First-principles data

With HSE06@PBE, we obtain for rhombohedral PbSiPAs [R3m] a computed bandgap of 0.89 eV.